DFT results

When O-covered RuAl(110) at a coverage of 23.9 O atoms/nm², starting from the clean surface (1.00 nm² cell) is calculated with r2SCAN+rVV10 (remark: a rebuilt layer, which a real surface needn't reach; from a provisional projection; r2SCAN+rVV10's magnetism here may be an artefact), the initial mean ICOHP of intact Ru–Al backbonds, surface Ru later bonded to 1 added O is -2.08 eV and the avg. ICOHP (Ru–Al back bonds, intact), after modification, surface Ru bound to 1 added O is -0.83 eV.

When the Zn<sub>Si</sub>–Sn<sub>Si</sub> complex in diamond cubic Si (charge -1, spin 1/2, about C3v symmetry, nucleus: Si with 4 Si at 2.35 to 2.36 Å, 5.99 Å from the atom with the most spin, mean of 3 alike) is calculated with r2SCAN on HSE06 geometries (remark: the isotropic part lacks core polarization), the Fermi-contact hyperfine coupling a for silicon-29 is -9.63 MHz and the anisotropic ²⁹Si hyperfine constant b (A∥ = a + 2b) is -1.75 MHz.